Computed values

Crystal, Space group, Case, Functional, Remark, Magnetic moment [μ_B/atom]
CoPtNi, P3m1, -0.75% uniaxial strain along [11-20], PBEsol, -, 0.9
rhombohedral nickelous carbonate (NiCO3), R-3c, -, B3LYP, -, 0.0
monoclinic N5 Nb4 V1, C2/m, -, PBE, not the ground state, 0.0
tetragonal Cr1 N2 Zr1, P4/mmm, -, LDA, -, 0.7